We ran PET-MAD-S 1.6 (machine-learned potential) on a neutral Ag-on-Bi antisite in Cs4Ag2PBi (Amm2) (32-atom cell, from the pure elements) and found that its defect formation energy is 2.53 eV.
When a neutral Zr monovacancy (V_Zr) (10-fold site) in Zr3CoSi3 (C2/m, No. 12) (pure-element reservoirs, 42-atom supercell) is calculated with GGA-PBEsol, the defect formation energy is 3.92 eV.